DFT results

When CH3 adsorbed on Rh(211) precovered with 7.5 CH3 per nm² (1.07 nm² cell) is calculated with rev-vdW-DF2, the minimum adsorbate–surface C–Rh distance is 2.06 Å and the maximum C-H bond length within the adsorbate is 1.10 Å.